Calculated properties

Compound & Space group & Method & Formation energy [eV per atom] \\
\hline
monoclinic Cs3AlBi2 & C2/m, No. 12 & r2SCAN+rVV10 & -0.49 \\